Computed values

HSE06 on r²SCAN geometries run on a-In-Zn-O (cation ratio In:Zn = 1:2), In atom (bonded to 5 O; to 6 O without the defect; 2.65 Å from the defect) at an O vacancy holding two H (charge +2; as one H on metal and a hydroxyl; the missing O was bonded to 2 In and 2 Zn; nearest metals Zn at 2.0 Å, In at 2.1 Å, In at 2.6 Å, Zn at 3.0 Å and Zn at 3.0 Å) (remark: such values missed their lab check, which had only other elements; a learned potential made the glass) finished: quadrupole coupling C_Q of ¹¹⁵In = -264 MHz
DFT-r2SCAN run on a-Ga-Zn-O (cation ratio Ga:Zn = 1:5), O atom (bonded to 4 Zn; 2.75 Å from the defect) at interstitial H (charge -1; as H on metal; nearest metals Zn at 1.7 Å, Zn at 2.0 Å, Zn at 2.2 Å, Zn at 3.0 Å and Ga at 3.2 Å) (remark: not checked against measurements; a learned potential made the glass; usually not the lowest form at this charge; without the cell's charged background, about 0.2 eV higher per unit of positive charge; with the core hole its sign may differ) finished: initial-state O 1s binding-energy shift (relative to its element's mean in the defect-free film) = -0.09 eV, initial-state O 1s binding-energy shift (relative to the same atom without the defect) = -0.15 eV
RPBE//r²SCAN+rVV10 run on α-cristobalite SiO2(101) slab terminated by 4.9 single Si–OH groups per nm² of surface, etch step (*O)2TiF2 + HF(g) → (*O)TiF3 + *OH (HF breaking the Ti-O back bond; once the site has reacted with 1 HF; Ti in place of the reacting Si atom; the site also has a dative bond to *OH), 1.63 nm² cell (remark: r2SCAN+rVV10 missed its lab check on barriers) finished: activation barrier (from the adsorbed state) = 0.70 eV, transition-state energy (relative to the separated reactants) = 0.31 eV, reverse barrier (from an intermediate) = 0.34 eV
r²SCAN-D4//ωB97X-D3(BJ) run on gaseous RhFCl2⁺, quartet, cation of: dichlorofluororhodium (remark: a ground state's spin is unsure) finished: electronic energy of the doublet relative to the quartet = 0.40 eV
r²SCAN+rVV10 run on β-Si3N4(0001) with surface densities of 6.0 nm⁻² for NH2 and 6.0 nm⁻² for NH, band of the antisymmetric N-H stretch of hydrogen-bonded NH2 bonded to Si (the higher in wavenumber of 2 such; one mode per cell) at the reacting site after the step N-MoF5* + N2H4 → N-MoF4(NHNH2)* + HF (earlier: MoF6 binds at N-H and loses F as HF; one surface proton had also moved), 1.5 nm² cell (remark: not checked against measurements; the product may have lower forms) finished: infrared intensity (per cell, field normal to the surface) = 4.6 km/mol
DFT-r2SCAN run on Ti2CN (space group I41/amd), Si migration by the vacancy mechanism, an ordered alloy, on Ti's site, paired with a vacancy of Ti (remark: not checked against measurements; activation energies built on it missed their lab check) finished: migration barrier (along [100]) = 4.01 eV, upper bound on the migration barrier (in all three dimensions) = 4.04 eV, top of the highest hop in which the guest moves (above the lowest guest-vacancy pair) = 1.52 eV
PBEsol (partly with r²SCAN force constants) + T-matrix and Boltzmann transport run on zincite (zinc(II) oxide), sulfur incorporated on the oxygen sublattice, neutral, 1e20 defects/cm³, averaged over directions (remark: the same calculation in r2SCAN missed its lab check) finished: lattice thermal conductivity at 300 K (free paths limited by boundaries to 20 nm) = 9.29 W/(m K), lattice thermal conductivity at 300 K (free paths limited by boundaries to 100 nm) = 17.3 W/(m K), lattice thermal conductivity at 300 K (free paths limited by boundaries to 1000 nm) = 27.8 W/(m K)
B3LYP-D4/C-PCM with no outer waters run on [Ga(C3H2O4)(H2O)4]+ in aqueous media, octahedral, singlet, ligand bound by 2 carboxyl O; ligand, in any protonation state: malonate finished: shortest bond length from Ga to the ligand's carboxyl O = 1.914 Å, longest bond length from Ga to the ligand's carboxyl O = 1.920 Å, shortest bond length from Ga to water = 2.028 Å, longest bond length from Ga to water = 2.044 Å
r²SCAN+rVV10 run on wurtzite GaN with Zn on 4.17% of the cation sites and O on 4.17% of the anion sites, stress-free, one quasi-random Ga46Zn2N46O2 cell, uniform polarization reversal through the layered hexagonal structure (remark: this method missed its lab check; real films switch at far lower fields) finished: intrinsic coercive field from the path's steepest slope (forward) = 39.5 MV/cm, intrinsic coercive field from the path's steepest slope (backward) = 39.5 MV/cm
rev-vdW-DF2//PBE0-D3(BJ) run on gas-phase reaction Ru(CH2CHCH2)2(cod) → RuH(CH2CHCH2)(cod) + CH2CCH2, cod: 1,5-cyclooctadiene (remark: not checked against measurements) finished: reaction enthalpy at 298 K = 218.5 kJ/mol
DFT-r2SCAN run on +2 charged peroxide defect (self-trapped holes) in amorphous InGaZnO4 with a low density of 5.53 g cm⁻³, mean over sites at the top of the valence band, Fermi level at the conduction band minimum, against the perfect film (remark: a learned potential made the glass; not checked against measurements, and a related check on crystals missed) finished: formation energy (charge +2) = 3.16 eV
LAK run on Cl substituting for O in a TiN(001)/monoclinic ZrO2(010)/TiN(001) stack, 2.3 Å from the electrode's outer plane at interface 1, at a site bonded to 1 Ti + 2 Zr, 9.2×10¹³ per cm² (remark: one site in one model; includes another atom's leaving its site; not checked against measurements) finished: formation energy at the electrode's Fermi level (against Cl2 molecules and O2 molecules) = 4.58 eV